Simulation summary

[LAK on r²SCAN geometries] amorphous InGaZnO4 (cooled at 3 K/ps), O atom (bonded to 1 In, 1 Ga and 1 Zn at 1.79 to 2.05 Å), defect-free, quenched sample 2 (remark: such values missed their lab check; a learned potential made the glass): electric quadrupole coupling constant C_Q of the O-17 nucleus = 4.04 MHz